First-principles data

adsorbed CH₃C(CH₃)NCHC on Si-terminated NiSi₂(111) by r²SCAN+rVV10//rev-vdW-DF2 (remark: the same calculation in rev-vdW-DF2 missed its lab check) → ΔE_form with CH₄, NH₃ and H₂ gases as the energy reference 6.46 eV
Ru(cyclo[CCHCHCHCH]) adsorbed on Ru(0001) by rev-vdW-DF2 (remark: this method missed its lab check) → formation energy, ΔE_form, using solid Ru, CH₄ gas and H₂ gas as references 5.39 eV
N(CH₃)₂ adsorbed on the (131) surface of C54-phase TiSi₂ with mixed Si/Ti termination (lattice parameters a < b < c) by RPBE//rev-vdW-DF2 (remark: the same calculation in rev-vdW-DF2 missed its lab check) → ΔE_form with CH₄, NH₃ and H₂ gases as the energy reference 1.68 eV
F on O's site in amorphous InGaZnO4 of low density (5.53 g/cm³), at an O site originally bonded to Zn at 1.82 Å, Ga at 1.90 Å, In at 2.21 Å, In at 2.49 Å, Fermi level at the conduction band minimum, against ½F2 and ½O2 by r2SCAN (remark: a learned potential made the glass; not checked against measurements; one site in one model; includes a lasting rearrangement of the glass) → E^f (q = -1) 1.17 eV
CHOH* on CO-precovered Rh(111), 6.0 CO nm⁻², 1.01 nm² cell by rev-vdW-DF2 (remark: this method missed its lab check on clean surfaces) → ΔE_form with CH₄, H₂O and H₂ gases as the energy reference 1.02 eV, change in adsorption energy relative to the clean surface (positive = weaker binding) -0.19 eV
V_O near the a-HfO₂/a-In₃GaZn₂O₈ interface, 5.5 Å into the amorphous HfO2 from interface 2, at a site bonded to 3 Hf, Fermi level at the VBM of amorphous In3GaZn2O8, against O2 molecules by HISS (remark: one site in one model; not checked against measurements) → defect formation energy E_f for q = 0 6.71 eV
CHCCHCHC adsorbed on the Al-terminated (110) surface of γ-TiAl by rev-vdW-DF2 (remark: this method missed its lab check) → formation energy w.r.t. CH₄(g) + H₂(g) 5.12 eV
CHCHC on the Ni/Si-terminated NiSi(010) surface (b < a < c setting) by r²SCAN+rVV10//rev-vdW-DF2 (remark: the same calculation in rev-vdW-DF2 missed its lab check) → formation energy w.r.t. CH₄(g) + H₂(g) 3.27 eV
substitutional fluorine impurity (F_O) in an amorphous oxide of In and Ga in the atomic ratio 1:1, mean over sites, Fermi level at the conduction band minimum, against ½F2 and ½O2 by HISS (remark: a learned potential made the glass; not checked against measurements; some sites trap no further electrons) → E^f (q = +1) -0.32 eV
Cl on O's site in amorphous Ga2O3, at an O site originally bonded to Ga at 1.86 Å, Ga at 1.86 Å, Ga at 1.89 Å, Fermi level at the conduction band minimum, against ½Cl2 and ½O2 by r2SCAN (remark: a learned potential made the glass; not checked against measurements; one site in one model; may include the glass's own relaxation; includes a lasting rearrangement of the glass) → E^f (q = +1) 3.26 eV, E^f (q = -1) 3.86 eV
SiH₃SiH adsorbed on the Co/Si-terminated CoSi(100) surface by optB88-vdW//rev-vdW-DF2 (remark: the same calculation in rev-vdW-DF2 missed its lab check) → formation energy w.r.t. SiH₄(g) + H₂(g) -1.63 eV
CH₂CHCH adsorbed on RhSi(011) (MnP type, b < a < c setting) with Si termination by r²SCAN+rVV10//rev-vdW-DF2 (remark: the same calculation in rev-vdW-DF2 missed its lab check) → formation energy w.r.t. CH₄(g) + H₂(g) 2.80 eV
Ti(CH3CH(CH3)O)(CH3C(CH3)O) adsorbed on Al-terminated Al3Ti(110) by r²SCAN+rVV10//rev-vdW-DF2 (remark: the same calculation in rev-vdW-DF2 missed its lab check; may include the slab's own magnetism; the program warned about an electronic state) → energy of formation from Ti(s), CH₄(g), H₂O(g) and H₂(g) 1.61 eV
Ir(cyclo[C(CH2)CHCHCHCH])(cod) adsorbed on Ir(111), cod: 1,5-cyclooctadiene by rev-vdW-DF2 (remark: this method missed its lab check) → formation energy, ΔE_form, using solid Ir, CH₄ gas and H₂ gas as references 11.15 eV
Se vacancy near the interface of amorphous HfO2 on monolayer WSe2, 1.6 Å into the monolayer WSe2 from interface 1, at a site bonded to 3 W, Fermi level at the VBM of monolayer WSe2, against trigonal Se by HISS (remark: one site in one model; not checked against measurements) → defect formation energy E_f for q = 0 3.35 eV, defect formation energy E_f for q = -1 4.39 eV, defect formation energy E_f for q = -2 6.12 eV
CHOH adsorbed on Mo(110) precovered with 2.3 (Cp) per nm², 1.75 nm² cell by optB88-vdW//rev-vdW-DF2 (remark: the same calculation in rev-vdW-DF2 missed its lab check on clean surfaces) → ΔE_form with CH₄, H₂O and H₂ gases as the energy reference 0.95 eV
an interstitial N2 molecule in amorphous In-Ga-Zn oxide (In:Ga:Zn = 3:2:1), at a site beside a void where it rests at charge 0 as an N2 molecule, with N bonded to no metal, and N bonded to no metal, Fermi level at the conduction band minimum, against N2 gas by DD-PBE0 (remark: a learned potential made the glass; not checked against measurements; without dispersion; one site in one model) → E^f (q = 0) 0.61 eV
CH₃CH(CH₂)CH₃ adsorbed on the Al/Ir-terminated IrAl(110) surface by rev-vdW-DF2 (remark: this method missed its lab check) → formation energy w.r.t. CH₄(g) + H₂(g) 2.08 eV
CH₃CHCHC on Al-terminated θ-CuAl₂(001) by RPBE//rev-vdW-DF2 (remark: the same calculation in rev-vdW-DF2 missed its lab check) → formation energy w.r.t. CH₄(g) + H₂(g) 4.66 eV
CCNC adsorbed on the Al/Co-terminated CoAl(110) surface by r²SCAN+rVV10//rev-vdW-DF2 (remark: the same calculation in rev-vdW-DF2 missed its lab check; the slab's lower magnetic state isn't used) → ΔE_form with CH₄, NH₃ and H₂ gases as the energy reference 6.11 eV
F on O's site in amorphous In-Ga-Zn oxide (In:Ga:Zn = 2:1:3), at an O site originally bonded to In at 2.10 Å, In at 2.10 Å, Zn at 2.17 Å, In at 2.26 Å, Fermi level at the conduction band minimum, against ½F2 and ½O2 by HSE06 (remark: a learned potential made the glass; not checked against measurements; one site in one model) → E^f (q = +1) -1.40 eV
substitutional fluorine impurity (F_O) in amorphous In-Ga-Zn-O of composition In:Ga:Zn = 1:3:6, at an O site originally bonded to Ga at 1.84 Å, Zn at 1.99 Å, Zn at 2.01 Å, Zn at 2.07 Å, Fermi level at the conduction band minimum, against ½F2 and ½O2 by r2SCAN (remark: a learned potential made the glass; not checked against measurements; one site in one model; in a larger cell the conduction band may take its electrons) → E^f (q = -1) 0.59 eV
substitutional chlorine impurity (Cl_O) in amorphous In-Ga-Zn-O of composition In:Ga:Zn = 1:1:2, at an O site originally bonded to Zn at 1.93 Å, Zn at 2.01 Å, In at 2.08 Å, Zn at 2.11 Å, Fermi level at the conduction band minimum, against ½Cl2 and ½O2 by r2SCAN (remark: a learned potential made the glass; not checked against measurements; one site in one model; in a larger cell the conduction band may take its electrons; the ion has left its site, so it's more like an interstitial near a neutral vacancy) → E^f (q = -1) 2.03 eV
Hf(HN(CH3)2)(N(CH3)2)2(NH2) adsorbed on Hf/N-terminated HfN(100) by optB88-vdW//rev-vdW-DF2 (remark: the same calculation in rev-vdW-DF2 missed its lab check; the program warned about an electronic state) → energy of formation from Hf(s), CH₄(g), NH₃(g) and H₂(g) 0.02 eV
NH2 adsorbed on Si-terminated ZrSi2(021) (axes c < a < b) by rev-vdW-DF2 (remark: this method missed its lab check) → formation energy w.r.t. NH₃(g) + H₂(g) -1.48 eV
substitutional nitrogen impurity (N_O) in an amorphous oxide of Ga and Zn in the atomic ratio 1:2, at an O site originally bonded to Ga at 1.87 Å, Zn at 1.99 Å, Zn at 2.20 Å, Zn at 2.21 Å, Fermi level at the conduction band minimum, against ½N2 and ½O2 by HISS (remark: a learned potential made the glass; not checked against measurements, and a related check on crystals missed; one site in one model) → E^f (q = +1) 6.51 eV, E^f (q = -1) 2.98 eV
Ta(NH₃)Cl on N-terminated ε-TaN(101̄1) by rev-vdW-DF2 (remark: this method missed its lab check; some starts fell apart, so it may be short-lived) → energy of formation from Ta(s), HCl(g), NH₃(g) and H₂(g) -2.68 eV
adsorbed SiH₃SiHSiH₃ on the Ru/Si-terminated (110) surface of CsCl-type RuSi by rev-vdW-DF2 (remark: this method missed its lab check; a bond is so stretched that an adsorbate may be little more than its pieces; some starts fell apart, so it may be short-lived) → formation energy w.r.t. SiH₄(g) + H₂(g) -3.13 eV
Ti(NH)Br adsorbed on N/Ti-terminated TiN(100) by RPBE//rev-vdW-DF2 (remark: the same calculation in rev-vdW-DF2 missed its lab check) → energy of formation from Ti(s), HBr(g), NH₃(g) and H₂(g) -1.62 eV
nitrogen vacancy (V_N) in the vicinity of the Al₂O₃/GaN(0001) interface, 0.9 Å into the GaN from interface 2, the N face, (000-1), of GaN against Al2O3, at a site bonded to 1 Al + 3 Ga, Fermi level at the VBM of GaN, against N2 molecules by r2SCAN (remark: one site in one model; not converged with the cell's size; not checked against measurements) → defect formation energy E_f for q = +3 0.50 eV
ring species cyclo[C(CH₃)(SiCl)CHCHCHCH] adsorbed on Si-terminated PtSi(011), axes ordered b < a < c by RPBE//rev-vdW-DF2 (remark: the same calculation in rev-vdW-DF2 missed its lab check; the surface itself rearranges) → formation energy relative to CH₄(g), SiH₄(g), HCl(g) and H₂(g) 6.22 eV
N on O's site in amorphous In-Zn oxide (In:Zn = 1:3), at an O site originally bonded to Zn at 1.95 Å, Zn at 2.00 Å, Zn at 2.03 Å, In at 2.05 Å, Fermi level at the conduction band minimum, against ½N2 and ½O2 by r2SCAN (remark: a learned potential made the glass; not checked against measurements, and a related check on crystals missed; a single hole may be bound too weakly; one site in one model) → E^f (q = 0) 4.58 eV